Calculated properties

Ga and Y co-doped wurtzite AlN (4.17% and 4.17% of cation sites, respectively) (cell relaxed to zero stress, single Al44Ga2Y2N48 SQS, all units switched together via the layered hexagonal phase) was studied in HSE06 on r²SCAN+rVV10 geometries (remark: not checked against measurements), where its switching barrier equals 233.6 meV per formula unit.
Within HSE06 on r²SCAN+rVV10 geometries, polar orthorhombic (Pca21) ZrO2 with Ca on 6.25% of the cation sites and Nb on 12.5% of the cation sites (stress-free, one quasi-random Zr26Nb4Ca2O64 cell, uniform polarization reversal through the tetragonal structure) (remark: not checked against measurements) is found to have a switching barrier of 27.9 meV per formula unit.
Within r2SCAN, Mg and Si co-doped wurtzite Al0.75Sc0.25N (4.17% and 4.17% of cation sites, respectively) (cell relaxed to zero stress, single Al32Sc12Si2Mg2N48 SQS, all units switched together via the layered hexagonal phase) (remark: not checked against measurements) is found to have a switching barrier of 132.1 meV per formula unit, an energy of the reversed state relative to the start, with the dopants left in place of 9.0 meV per formula unit and a spontaneous polarization (half the charge switched along c) of 116.7 μC/cm².
Within r2SCAN, polar Pca2₁ HfO2 containing Er on 6.25% of cation sites together with compensating O-site vacancies on 1.56% of O sites ((001) film, -2% biaxial strain, one Hf30Er2O63 SQS, lowest-barrier unconstrained switching path found, 32 f.u.) (remark: not checked against measurements; the path passes a structure below both polar states) is found to have a switching barrier of 29.2 meV per formula unit.
Within r²SCAN+rVV10, Pca2₁ ZrO2 with Sr on 6.25% and W on 6.25% of the cation sites (zero stress, single Zr28Sr2W2O64 SQS, homogeneous polarization switching via the tetragonal phase) (remark: not checked against measurements; probably an upper bound) is found to have a switching barrier of 13.4 meV per formula unit.
polar Pca2₁ HfO2 containing Sr on 6.25% of cation sites together with compensating O-site vacancies on 3.12% of O sites (film orientation (111), biaxial strain -2%, one Hf30Sr2O62 SQS, switching path: uniform, via Pbcm, oxygen through the cation planes) was studied in HSE06 on r²SCAN+rVV10 geometries (remark: not checked against measurements), where its switching barrier equals 150.8 meV per formula unit.
polar orthorhombic (Pca21) ZrO2 with La on 6.25% of the cation sites and compensating vacancies on 1.56% of the O sites ((111) film at -1% biaxial strain, one quasi-random Zr30La2O63 cell, uniform polarization reversal with oxygen crossing the cation planes, through Pbcm) was studied in HSE06 on r²SCAN+rVV10 geometries (remark: not checked against measurements), where its switching barrier equals 148.0 meV per formula unit.
wurtzite ZnS with Ca on 8.33% of the cation sites (stress-free, one quasi-random Zn44Ca4S48 cell, uniform polarization reversal through the layered hexagonal structure) was studied in PBEsol (remark: not checked against measurements), where its switching barrier equals 280.6 meV per formula unit, its energy of the reversed state relative to the start, with the dopants left in place equals -0.2 meV per formula unit and its spontaneous polarization (half the charge switched along c) equals 61.1 μC/cm².
Within LDA, Ca and Ti co-doped wurtzite GaN (8.33% and 8.33% of cation sites, respectively) ((0001) film, -2% biaxial strain, one Ga40Ca4Ti4N48 SQS, lowest-barrier unconstrained switching path found, 48 f.u.) (remark: not checked against measurements) is found to have a switching barrier of 101.4 meV per formula unit.
O-deficient orthorhombic Pca2_1 Hf0.5Zr0.5O2 with uncompensated vacancies on 1.56% of the O sites (ε = 0% (biaxial), (111) film, Hf16Zr16O63 SQS supercell, uniform P reversal, spacer and polar layers trading places) was studied in LDA (remark: not checked against measurements), where its switching barrier equals 56.8 meV per formula unit, its energy of the reversed state relative to the start, with the dopants left in place equals 7.0 meV per formula unit and its spontaneous polarization (half the charge switched along c) equals 57.2 μC/cm².
Within r²SCAN+rVV10, wurtzite Zn0.67Mg0.33O:Hf with 4.17% cation-site substitution and 4.17% of cation sites vacant for charge compensation (cell relaxed to zero stress, single Zn28Mg16Hf2O48 SQS, all units switched together via the layered hexagonal phase) (remark: not checked against measurements) is found to have a switching barrier of 16.7 meV per formula unit, an energy of the reversed state relative to the start, with the dopants left in place of -0.6 meV per formula unit and a spontaneous polarization (half the charge switched along c) of 65.1 μC/cm².
polar orthorhombic (Pca21) HfO2 with Sc on 6.25% of the cation sites and compensating vacancies on 1.56% of the O sites ((001) film at +3% biaxial strain, one quasi-random Hf30Sc2O63 cell, lowest unconstrained path found for polarization reversal in 32 formula units) was studied in r2SCAN (remark: not checked against measurements; the path passes a structure below both polar states; its saddle is one of uniform reversal), where its switching barrier equals 8.4 meV per formula unit.
Within HSE06 on r²SCAN+rVV10 geometries, wurtzite AlN with Mg on 16.7% of the cation sites and Ti on 16.7% of the cation sites ((0001) film at +1% biaxial strain, one quasi-random Al32Mg8Ti8N48 cell, lowest unconstrained path found for polarization reversal in 48 formula units) (remark: not checked against measurements) is found to have a switching barrier of 61.5 meV per formula unit.
polar orthorhombic (Pca21) Hf0.5Zr0.5O2 with Y on 3.12% of the cation sites and H on 1.56% of the anion sites (stress-free, one quasi-random Zr16Hf15YO63H cell, lowest unconstrained path found for polarization reversal in 32 formula units) was studied in HSE06 on r²SCAN+rVV10 geometries (remark: not checked against measurements; its saddle is one of uniform reversal), where its switching barrier equals 53.4 meV per formula unit.
Pca2₁ HfO2 with Y on 9.38% and V on 9.38% of the cation sites (zero external stress, single Hf26Y3V3O64 SQS cell, lowest-lying free (unconstrained) switching path found, 32-f.u. cell) was studied in LDA (remark: not checked against measurements; the path passes a structure below both polar states), where its switching barrier equals 26.2 meV per formula unit.
Within r2SCAN, wurtzite ZnO with Sc on 12.5% of the cation sites and compensating vacancies on 6.25% of the cation sites (stress-free, one quasi-random Zn39Sc6O48 cell, uniform polarization reversal through the layered hexagonal structure) (remark: not checked against measurements) is found to have a switching barrier of 52.0 meV per formula unit and an energy of the reversed state relative to the start, with the dopants left in place of 16.6 meV per formula unit.